We ran r2SCAN meta-GGA on bulk diffusion of S in Cu (remark: this method missed its lab check) and found that its migration energy of the S–vacancy pair on Cu sites is 0.74 eV.